Q: What does optB88-vdW//rev-vdW-DF2 give for H adatom on Ru(0001) precovered with 5.0 H atoms per nm² (surface cell area 1.59 nm²) (remark: the same calculation in rev-vdW-DF2 missed its lab check on clean surfaces; the clean surface's cell may differ in width)?
A: The change in adsorption energy from the clean surface (positive if weaker) is 0.03 eV.